{"formula": "CaP (10-10)/K2PtCl6 (110) interface", "xc": "r2SCAN+rVV10", "work of separation (WoS) [J m-2]": 1.47, "shortest distance across the interface [Å]": 2.66, "dipole potential step across the interface [eV]": -2.09}
{"formula": "V2B3 (010)/NbSb2 (20-1) interface", "xc": "r2SCAN+rVV10", "work of separation (WoS) [J m-2]": 3.03, "shortest distance across the interface [Å]": 2.52, "contact potential difference Φ(film) − Φ(substrate) [eV]": -0.64}
{"formula": "YGe (001)/InGaN2 (010) [wurtzite (10-10)] interface", "xc": "r2SCAN+rVV10", "remark": "this method failed a lab check: work of separation", "work of separation (WoS) [J m-2]": 2.64}
{"formula": "InSe (0001) [P63/mmc]/Sr2ZnN2 (110) interface", "xc": "r2SCAN+rVV10", "work of separation (WoS) [J m-2]": 0.39, "shortest distance across the interface [Å]": 3.20, "dipole potential step across the interface [eV]": 0.97}
{"formula": "Ir(001) on ZrSiO4(101) (zircon structure)", "xc": "r2SCAN+rVV10", "remark": "this method failed a lab check: a work of adhesion's change between two substrates", "interfacial cleavage energy [J m-2]": 1.83, "adhesion work (no more than twice the surface energy of the metal) [J m-2]": 1.83, "θ_c [deg]": 119}
{"formula": "NiSi2 (111)/Ti6O (0001) interface", "xc": "r2SCAN+rVV10", "work of separation (WoS) [J m-2]": 3.81, "shortest distance across the interface [Å]": 2.42, "contact potential difference Φ(film) − Φ(substrate) [eV]": 0.08}
{"formula": "W (110) deposited on YF3 (001)", "xc": "r2SCAN+rVV10", "remark": "this method failed a lab check: a work of adhesion's change between two substrates", "interfacial cleavage energy [J m-2]": 0.92, "adhesion work (no more than twice the surface energy of the metal) [J m-2]": 0.92, "θ_c [deg]": 140}
{"formula": "AlN (11-20)/KBr (100) interface", "xc": "r2SCAN+rVV10", "work of separation (WoS) [J m-2]": 0.35, "shortest distance across the interface [Å]": 2.63, "dipole potential step across the interface [eV]": 1.35}